Compound, Space group, System, Method, Remark, Result
yttrium fluoroselenide, P6_3/mmc, "Bi(Se), 1/18 substitution", DD-r2SCANH, doubtful, calculated width of the largest electronic gap close to EF 1.120 eV; calculated energy separation between the highest filled and lowest empty states 1.120 eV
K1 Na2 Sb1, -, "film with its surfaces parallel to the (110) planes, thickness t ≈ 8 Å", HSE, -, electron affinity 2.83 eV
As6 B1 Ga5, Cm, "Li(i)×, vs. pure elements, 72 atoms/cell", HSE, doubtful: it includes the strain energy of another functional's geometry, formation energy E_f 0.32 eV
Nb1 S8 Ta1 W2, P-6m2, "V(W)×, vs. pure elements, 48 atoms/cell", TM, doubtful: it includes the strain energy of another functional's geometry, formation energy E_f 6.33 eV
TaTiCo3Ru3, Pm, -, SevenNet-0 (machine-learned potential), -, average volume per atom 13.3 Å^3/atom
As3 B4 Ga2 Sb3, P3m1, "Be(B) (site 3 of 4), 1/12 substitution", HSE, doubtful: it includes the strain energy of another functional's geometry, substitution energy 0.10 eV
Cu1 Ni1 Rh1 Ta1, I-4m2, -, SevenNet-l3i5 (machine-learned potential), -, elastic modulus C44 71.22 GPa; isotropic Poisson ratio (VRH) 0.367; longitudinal sound speed in the polycrystalline material 4.525 km/s; S-wave velocity of the polycrystalline material 2.073 km/s; Debye temperature from elastic wave velocities 290.1 K
Cs2K2OsO4, C2/m, "In substituting for Os, 1 in 4", r²SCAN, -, unit cell dimension a 9.351 Å; lattice constant b 6.512 Å; unit cell dimension c 6.799 Å; mean distance between the dopant and its 4 nearest neighbours 2.111 Å; atomic volume change ΔΩ/Ω0 1.772 %